TaNbCo₆ (Fm3̄m, No. 225)
functional: vdW-DF-cx
density of states N(E) averaged over approximately E_F ± 0.2 eV: 0.970 states/eV per atom
modulus of rigidity (Hill average): 149.8 GPa
E_VRH: 378.1 GPa
C11: 410.8 GPa
C12: 192.1 GPa
C44: 184.9 GPa

In₄Ga₂P₃As₃ (Pmm2, No. 25)
functional: PET-MAD-S 1.6 (machine-learned potential)
bulk elastic modulus: 63 GPa